Calculated properties

## Mg3MoAs4 (Pmn21)
mBJ results
calculated minimum direct band gap: 0.937 eV